Simulation summary

CaNi2Si (Pmmn, #59)
functional: r2SCAN meta-GGA
heat of formation: -0.55 eV per atom

MnNaS3Ti (P-1, #2)
functional: r2SCAN meta-GGA
heat of formation: -1.35 eV per atom

BF4Hg2 (Cm, #8)
functional: r²SCAN+rVV10
heat of formation: -2.17 eV per atom

RbTlCl2 (P4/mmm)
functional: r²SCAN+rVV10
heat of formation: -1.75 eV per atom

Br4CClSc4 (C2/m, #12)
functional: r²SCAN+rVV10
heat of formation: -1.70 eV per atom

Co3TaTi2 (Imma, #74)
functional: r2SCAN meta-GGA
heat of formation: -0.33 eV per atom

Cu4EuGa (Cmmm, #65)
functional: r2SCAN meta-GGA
heat of formation: -0.22 eV per atom

CaCuLi3N2 (Imma, #74)
functional: r2SCAN meta-GGA
heat of formation: -0.54 eV per atom